Computed values

## SnGe2Si (Pmm2)
WC results
volume per atom: 24.9 A^3/atom

## HgZnSeTe (P3m1)
DFT-PBEsol results
volume per atom: 28.2 A^3/atom

## Hf$_2$N (I4$_1$/amd)
DFT-r2SCAN results
volume per atom: 15.5 A^3/atom

## YRh$_2$GaBC (Fmm2)
DFT-PBEsol results
volume per atom: 14.3 A^3/atom

## Sr2AuAl (R3m)
PET-OMat-S (machine-learned potential) results
volume per atom: 35.8 A^3/atom

## TiPdB (P$\bar{3}$m1)
mBEEF results
volume per atom: 12.1 A^3/atom

## K$_3$AuI$_2$ (I4/mmm)
PET-MAD-S 1.6 (machine-learned potential) results
volume per atom: 42.0 A^3/atom

## Mg3Hf2TiIr3Al3 (Imm2), -0.75% biaxial strain in the (001) plane
MACE-MPA-0 (machine-learned potential) results
volume per atom: 16.1 A^3/atom